First-principles data

Within r2SCAN, Sc2Cu3Ga in R-3m is found to have an average Bader charge of Sc of 1.49 e, an average Bader charge of Cu of -0.79 e and an average Bader charge of Ga of -0.61 e.